1. RhSrLiH₆ (space group No. 216): r2SCAN shifted to the HSE06 gap zero-frequency electronic refractive index 1.95, clamped-ion dielectric permittivity ε(∞) 3.82, index of refraction at 589 nm 2.01, Abbe number Vd 27, direct-transition absorption onset at α = 1 × 10⁴ cm⁻¹ 4.94 eV, computed energy difference ΔE (absorption onset minus band gap) 0.67 eV
2. La2CuIn (space group P4/mmm): r2SCAN mean La Bader volume 25.2 Å^3, mean Cu Bader volume 25.0 Å^3, mean In Bader volume 34.5 Å^3